Simulation summary

compound & case & theory & remark & result \\
\hline
polar orthorhombic (Pca21) HfO2 with Tm on 12.5% of the cation sites and compensating vacancies on 3.12% of the O sites & stress-free, one quasi-random Hf28Tm4O62 cell, uniform polarization reversal with oxygen crossing the cation planes, through Pbcm & GGA-PBEsol & not checked against measurements & switching barrier 177.5 meV per formula unit; energy of the reversed state relative to the start, with the dopants left in place 18.1 meV per formula unit; spontaneous polarization (half the charge switched along c) 69.7 μC/cm² \\
HfO2 (Pca2₁) doped with Ti at 6.25% of the cation sublattice & uniform cation-plane-crossing switching path through Pbcm (oxygen crosses), (001) film, ε_biax = +2%, one quasirandom Hf30Ti2O64 cell & DFT-LDA & not checked against measurements & switching barrier 151.1 meV per formula unit; energy of the reversed state relative to the start, with the dopants left in place 0.1 meV per formula unit; spontaneous polarization (half the charge switched along c) 70.9 μC/cm² \\
polar orthorhombic (Pca21) HfO2 with Ca on 3.12% of the cation sites and Nb on 6.25% of the cation sites & unstressed, one Hf29Nb2CaO64 SQS, uniform polarization inversion, SA-type oxygen displacement across the cation planes, Pbcm structure on the path & r2SCAN+rVV10 & not checked against measurements & switching barrier 158.9 meV per formula unit; energy of the reversed state relative to the start, with the dopants left in place -0.6 meV per formula unit; spontaneous polarization (half the charge switched along c) 67.6 μC/cm² \\
Be-doped wurtzite ZnO with Be on 25% of cation sites & (0001) film, -2% biaxial strain, one Zn36Be12O48 SQS, lowest-barrier unconstrained switching path found, 48 f.u. & DFT-LDA & not checked against measurements & switching barrier 57.1 meV per formula unit \\
Ca/Sn co-substituted wurtzite AlN with cation-site fractions of 25% Ca and 25% Sn & stress-free, single Al24Ca12Sn12N48 special quasirandom structure, lowest-barrier path found without constraints for polarization reversal in 48 formula units & r²SCAN & not checked against measurements & switching barrier 56.3 meV per formula unit \\
lanthanum- and scandium-doped Pca2_1 ZrO2 with the two dopants on 3.12% and 3.12% of the cation sites respectively and 1.56% of the O sites vacant for charge compensation & zero stress, single Zr30LaScO63 SQS cell, homogeneous polarization switching with polar and spacer layers interchanged & r2SCAN+rVV10 & not checked against measurements & switching barrier 40.0 meV per formula unit; energy of the reversed state relative to the start, with the dopants left in place 17.5 meV per formula unit; spontaneous polarization (half the charge switched along c) 48.1 μC/cm² \\
polar orthorhombic (Pca21) ZrO2 with Al on 6.25% of the cation sites and Ta on 6.25% of the cation sites & ε = -2% (biaxial), (001) film, Zr28Al2Ta2O64 SQS supercell, uniform P reversal, spacer and polar layers trading places & r²SCAN & not checked against measurements & switching barrier 44.7 meV per formula unit; energy of the reversed state relative to the start, with the dopants left in place 9.8 meV per formula unit; spontaneous polarization (half the charge switched along c) 53.9 μC/cm² \\
vacancy-compensated Ca-doped Pca2₁ HfO2, Ca on 6.25% of cation sites and vacancies on 3.12% of O sites & uniform cation-plane-crossing switching path through Pbcm (oxygen crosses), (001) film, ε_biax = +2%, one quasirandom Hf30Ca2O62 cell & DFT-LDA & not checked against measurements & switching barrier 148.2 meV per formula unit; energy of the reversed state relative to the start, with the dopants left in place 0.0 meV per formula unit; spontaneous polarization (half the charge switched along c) 65.1 μC/cm² \\
Mg/Hf co-substituted wurtzite AlN with cation-site fractions of 16.7% Mg and 16.7% Hf & (0001) film, +2% biaxial strain, one Al32Mg8Hf8N48 SQS, lowest-barrier unconstrained switching path found, 48 f.u. & DFT-LDA & not checked against measurements & switching barrier 50.8 meV per formula unit \\
polar orthorhombic (Pca21) Hf0.5Zr0.5O2 with Sr on 3.12% of the cation sites and Ta on 6.25% of the cation sites & zero stress, single Zr15Hf14Ta2SrO64 SQS cell, homogeneous polarization switching with polar and spacer layers interchanged & GGA-PBEsol & not checked against measurements & switching barrier 53.5 meV per formula unit; energy of the reversed state relative to the start, with the dopants left in place 0.5 meV per formula unit; spontaneous polarization (half the charge switched along c) 54.3 μC/cm² \\
vacancy-compensated Sr-doped Pca2₁ Hf0.5Zr0.5O2, Sr on 3.12% of cation sites and vacancies on 1.56% of O sites & ε = +2% (biaxial), (111) film, Zr16Hf15SrO63 SQS supercell, uniform P reversal, spacer and polar layers trading places & r2SCAN+rVV10 & not checked against measurements; another path to the same state is lower & switching barrier 70.9 meV per formula unit \\
polar orthorhombic (Pca21) HfO2 with Nd on 6.25% of the cation sites and compensating vacancies on 1.56% of the O sites & (001) film at -2% biaxial strain, one quasi-random Hf30Nd2O63 cell, uniform polarization reversal through the tetragonal structure & r2SCAN+rVV10 & not checked against measurements; the tetragonal structure is distorted & switching barrier 75.0 meV per formula unit; energy of the reversed state relative to the start, with the dopants left in place 41.8 meV per formula unit; spontaneous polarization (half the charge switched along c) 53.8 μC/cm² \\
vacancy-compensated Zn-doped Pca2₁ ZrO2, Zn on 3.12% of cation sites and vacancies on 1.56% of O sites & uniform cation-plane-crossing switching path through Pbcm (oxygen crosses), (001) film, ε_biax = +2%, one quasirandom Zr31ZnO63 cell & DFT-LDA & not checked against measurements & switching barrier 123.7 meV per formula unit; energy of the reversed state relative to the start, with the dopants left in place 0.0 meV per formula unit; spontaneous polarization (half the charge switched along c) 67.4 μC/cm² \\
wurtzite-type ZnO containing Sn at 2.08% of cation sites and charge-balancing cation vacancies at 2.08% of cation sites & cell relaxed to zero stress, single Zn46SnO48 SQS, all units switched together via the layered hexagonal phase & r2SCAN+rVV10 & not checked against measurements & switching barrier 76.1 meV per formula unit; energy of the reversed state relative to the start, with the dopants left in place 0.0 meV per formula unit; spontaneous polarization (half the charge switched along c) 80.6 μC/cm² \\
Hf0.5Zr0.5O2 (Pca2₁) doped with Ti at 12.5% of the cation sublattice & (001) epitaxial film, biaxial strain of 0%, alloy modelled by one Hf14Zr14Ti4O64 SQS, spatially uniform switching via a tetragonal structure & DFT-LDA & not checked against measurements; the tetragonal structure is distorted & switching barrier 55.6 meV per formula unit; energy of the reversed state relative to the start, with the dopants left in place 2.4 meV per formula unit; spontaneous polarization (half the charge switched along c) 58.1 μC/cm² \\
polar orthorhombic (Pca21) ZrO2 with La on 6.25% of the cation sites and compensating vacancies on 1.56% of the O sites & (001) film at +1% biaxial strain, one quasi-random Zr30La2O63 cell, uniform polarization reversal through the tetragonal structure & r2SCAN+rVV10 & not checked against measurements; the tetragonal structure is distorted & switching barrier 41.7 meV per formula unit; energy of the reversed state relative to the start, with the dopants left in place 36.7 meV per formula unit; spontaneous polarization (half the charge switched along c) 41.8 μC/cm² \\
Li/Ga co-substituted wurtzite ZnO with cation-site fractions of 16.7% Li and 16.7% Ga & cell relaxed to zero stress, single Zn32Li8Ga8O48 SQS, all units switched together via the layered hexagonal phase & HSE06 on r2SCAN+rVV10 geometries & not checked against measurements & switching barrier 92.2 meV per formula unit \\
wurtzite ZnO with Ga on 12.5% of the cation sites and compensating vacancies on 6.25% of the cation sites & stress-free, one quasi-random Zn39Ga6O48 cell, uniform polarization reversal through the layered hexagonal structure & r²SCAN & not checked against measurements & switching barrier 74.4 meV per formula unit; energy of the reversed state relative to the start, with the dopants left in place 7.1 meV per formula unit \\
Y-doped wurtzite AlN with Y on 33.3% of cation sites & (0001) film, +3% biaxial strain, one Al32Y16N48 SQS, lowest-barrier unconstrained switching path found, 48 f.u. & r²SCAN & not checked against measurements & switching barrier 27.8 meV per formula unit \\
polar orthorhombic (Pca21) HfO2 with La on 6.25% of the cation sites and Nb on 6.25% of the cation sites & (001) epitaxial film, biaxial strain of -2%, alloy modelled by one Hf28La2Nb2O64 SQS, spatially uniform switching via a tetragonal structure & DFT-LDA & not checked against measurements & switching barrier 46.4 meV per formula unit; energy of the reversed state relative to the start, with the dopants left in place -6.7 meV per formula unit; spontaneous polarization (half the charge switched along c) 59.3 μC/cm² \\
polar orthorhombic (Pca21) HfO2 with Sr on 6.25% of the cation sites and compensating vacancies on 3.12% of the O sites, with the dopants filling adjacent cation planes in turn, normal to the polar phase's c axis & stress-free, Hf30Sr2O62 cell, lowest unconstrained path found for polarization reversal in 32 formula units & r²SCAN & not checked against measurements & switching barrier 49.6 meV per formula unit \\
HfO2 (orthorhombic, Pca21, polar) with 1.56% of the anions replaced by N and 1.56% by H & mechanically free Hf32O62NH cell, single-domain switching, spacer layers turning polar and polar layers nonpolar & DFT-LDA & not checked against measurements; another path to the same state is lower & switching barrier 146.3 meV per formula unit \\
polar orthorhombic (Pca21) ZrO2 with V on 6.25% of the cation sites and N on 3.12% of the anion sites & stress-free, one quasi-random Zr30V2O62N2 cell, uniform polarization reversal through the tetragonal structure & GGA-PBEsol & not checked against measurements & switching barrier 46.3 meV per formula unit; energy of the reversed state relative to the start, with the dopants left in place 9.5 meV per formula unit; spontaneous polarization (half the charge switched along c) 49.9 μC/cm² \\
polar orthorhombic (Pca21) ZrO2 with Ca on 6.25% of the cation sites and compensating vacancies on 3.12% of the O sites & (111) film at 0% biaxial strain, one quasi-random Zr30Ca2O62 cell, lowest unconstrained path found for polarization reversal in 32 formula units & HSE06 on r2SCAN+rVV10 geometries & not checked against measurements; the polar phase is strongly distorted & switching barrier 57.1 meV per formula unit \\